First-principles data

- pristine (111) facet of Al, ordered monolayer of the carboxylic acid C3H6O2 (R-COOH → RCOO* + ½ H2, R = ethyl), areal density 4.15 nm⁻², 2-molecule supercell: r2SCAN+rVV10 on rev-vdW-DF2 geometries (remark: not checked against measurements) surface work function prior to functionalisation 4.15 eV
- reconstructed amorphous SiO2 with F, one impact of a neutral 35 eV Ar atom, incident along the normal, aimed at a point 0.1 Å from the highest atom, which is F, on a line that passes 0.10 Å from F 0.8 Å above the top and 1.02 Å from Si 0.4 Å below the top, slab at 0 K, at the moment of the greatest force on the projectile: RPBE on r2SCAN geometries (remark: not checked against measurements; one trajectory, not a mean; a learned potential made the glass) potential energy change ΔE_pot from the resting slab and far-off projectile 14.38 eV